Computed values

one-shot HSE06 on r²SCAN+rVV10 orbitals and geometries gives a free-standing (101) film of 6 cation layers cut from tetragonal (P42/nmc) HfO2 (indexed on a 3.6 × 3.6 × 5.2 Å cell, with 2 H2O taken up on each face per 45 Å² cell) (remark: not checked against measurements; it may have no barrier to the lower form; only metastable) an E_form from bulk monoclinic P21/c and free molecular H2O at 0 K of 206.6 meV per cation.
r²SCAN+rVV10 gives a free-standing (210) film of 8 cation layers cut from antipolar orthorhombic (Pbca) ZrO2 (indexed on a 10.1 × 5.3 × 5.1 Å cell, with 3 H2O taken up on each face per 74 Å² cell) (remark: not checked against measurements) an E_form from bulk monoclinic P21/c and free molecular H2O at 0 K of 202.9 meV per cation and a ΔE_bulk of the parent phase relative to the m-phase (P21/c) of 21.0 meV per cation.